OsIn3 (P42/mnm); HSEsol; calculated E_g 0.73 eV
Pd₃V₂S₈ (P3̄m1); r2SCAN+SOC; calculated E_g 1.03 eV